MgPt5 (space group Cmmm), +0.75% uniaxial strain along [100] / HISS / DOS within ~0.2 eV of EF: 0.459 states/eV per atom
zinc-blende AlAs (space group F-43m), +1.5% shear strain between [001] and [110] / PBEsol+SOC / energy relative to the unstrained structure: 0.822 meV per atom / tangential stress: 0.770 GPa
Cs2RbRhF6 (space group R-3, No. 148) / PET-MAD-S 1.6 (machine-learned potential) (remark: doubtful) / G_Hill: 16.34 GPa / Hill-averaged Young's modulus: 43.07 GPa / single-crystal elastic constant C11: 60.49 GPa / single-crystal elastic constant C12: 24.61 GPa / single-crystal elastic constant C13: 33.34 GPa / single-crystal elastic constant C33: 51.77 GPa
TiCu4Al (space group F-43m, No. 216) / MS2 / calculated electronic band gap: 0.00 eV
Pt2Mo-type VNi2, +2% uniaxial deformation along [001] / HSE06 / calculated electronic band gap: 0.00 eV
In2Al2As3Sb (space group Cm) / r2SCAN+SOC (remark: doubtful: it includes the strain energy of another functional's geometry) / E_f: -0.43 eV per atom
CsScS2O8 (space group P-3m1, No. 164) / PBEsol / mean atomic volume: 17.0 A^3/atom
LaIrH6 (space group R-3m) / vdW-DF-cx / K0: 77 GPa
InVO2 (space group R-3m) / r2SCAN / DOS within ~0.2 eV of EF: 0.523 states/eV per atom / avg. Fermi velocity vF: 1.920 10⁵ m/s / spin polarization near the Fermi level: 77.97 % / maximum local spin moment: 1.551 Bohr magnetons
CaHe2HfF6 (space group Fm-3m) / r2SCAN / density ρ: 3.668 g/cm3 / ⟨dNN⟩: 2.229 angstrom / a-axis lattice constant: 8.512 angstrom / average Hf-site bond length (6 nearest neighbors): 2.002 angstrom
GeCl4 (space group I-42m) / LDA (remark: without LO-TO splitting) / top zone-centre optical mode: 431 cm-1
Zr2N (space group Pnnm, No. 58) / vdW-DF-cx / DOS within ~0.2 eV of EF: 0.522 states/eV per atom